Calculations on Rb2TeI6 (Fm-3m) (on the r2SCAN+rVV10 structure) with G0W0 from PBE yield a theoretical smallest direct band-gap energy Eg,dir of 2.51 eV.